Calculated properties

| Formula | Method | Remark | Valence offset (film less substrate) [eV] | Conduction offset (film less substrate) [eV] |
|---|---|---|---|---|
| BaZnO2(10-10) on a SrGd2O4(100) substrate | r²SCAN+rVV10 with HSE06 band edges | 4f levels left out | 0.61 | -0.50 |